Crystal  Space group  Method  Result
C$_{6}$H$_{8}$N$_{3}$O$_{9}$PPb  P$\bar{1}$  r²SCAN+rVV10  nearest neighbours (Pb–O) 2.28 Å
Rb$_{2}$OsBr$_{5}$Cl  I4mm  r²SCAN+rVV10  nearest neighbours (Os–Cl) 2.31 Å; nearest neighbours (Os–Br) 2.45 Å; nearest neighbours (Rb–Br) 3.60 Å
SrCaNiSi  R3m  r²SCAN+rVV10  nearest neighbours (Ni–Si) 2.34 Å; nearest neighbours (Ca–Ni) 3.00 Å; nearest neighbours (Sr–Si) 3.16 Å
Tl$_{3}$BiI$_{4}$Br$_{2}$  C2  r²SCAN+rVV10  nearest neighbours (Bi–Br) 2.91 Å; nearest neighbours (Bi–I) 3.07 Å; nearest neighbours (Tl–Br) 3.23 Å
Y5Ir2Ag  I4/mcm  r²SCAN  nearest neighbours (Y–Ir) 2.84 Å; nearest neighbours (Y–Ag) 3.28 Å
Hf2Zr4Sn3C3  C2/c  r²SCAN  nearest neighbours (Hf–C) 2.27 Å; nearest neighbours (Zr–C) 2.31 Å; nearest neighbours (Hf–Sn) 3.08 Å
AgIn$_{2}$Ga$_{2}$  P4/mbm  r²SCAN  nearest neighbours (Ga–Ga) 2.62 Å; nearest neighbours (Ag–Ga) 2.71 Å; nearest neighbours (In–Ga) 2.89 Å
MgNiIrSn  F$\bar{4}$3m  r²SCAN  nearest neighbours (Mg–Ir) 2.70 Å; nearest neighbours (Mg–Ni) 2.70 Å; nearest neighbours (Ni–Sn) 2.70 Å